HSE gives Co substituting for Fe in calcite-type FeBO3 (R-3c) (1 in 8) a highest spin magnetic moment among all atomic sites of 4.253 Bohr magnetons. GGA-PBEsol gives a lead-for-ruthenium substitution in tetragonal RuAl2 (No. 139) (dopant: Pb, 4.17%) a highest spin magnetic moment among all atomic sites of 0.000 Bohr magnetons.